LaYbSe3 (Cmcm) by r2SCAN+rVV10 => mean Bader basin volume (La) 21.7 Å³, mean Bader basin volume (Yb) 15.1 Å³, mean Bader basin volume (Se) 32.3 Å³
ordered La2Ga0.5Al0.5 (No. 12) by r²SCAN => formation energy -0.36 eV per atom
Rb3Re2NCl10 (I4/mmm) by r2SCAN+rVV10 => nearest neighbours (Re–N) 1.80 Å, nearest neighbours (Re–Cl) 2.35 Å, nearest neighbours (Rb–Cl) 3.30 Å
intermetallic Sc5TiPd6 (No. 71) by r²SCAN => width of hyperbolic range 0.00 eV, mean interband ε2 from 800 to 2500 nm 19
glaserite-type thallium molybdate by r²SCAN => hole mass (in the ab plane) 2.7 m_e, hole mass (along c) 1.5 m_e
cesium hexafluorostannate (No. 164) by HSE => computed band gap 8.05 eV
cobalt sesquisulfide (No. 60) by r²SCAN => elastic constant (C11) 303 GPa, elastic constant (C12) 64.1 GPa, elastic constant (C13) 60.8 GPa, elastic constant (C22) 297 GPa, elastic constant (C23) 102 GPa, elastic constant (C33) 284 GPa
intermetallic TmAl3 (No. 221) by r²SCAN => volume 18.4 Å³ per atom
Sr2CoPdO5 (strontium cobalt palladium oxide) (No. 36) by HSE => computed least direct gap 1.27 eV
HfZr2Ti (I-4m2) by r²SCAN => field gradient Vzz (Hf) -4.37 ×10²¹ V/m², field gradient's asymmetry (Hf) 0.00, quadrupole coupling size (Hf) 356 MHz, highest NQR line (Hf) 76.3 MHz, field gradient Vzz (Ti) -0.63 ×10²¹ V/m², field gradient's asymmetry (Ti) 0.00
Y2NiPdC (yttrium nickel palladium carbide) (No. 123) by r²SCAN => volume 17.8 Å³ per atom
C12H17NO2S4 (No. 2) by r2SCAN+rVV10 => formation energy -0.13 eV per atom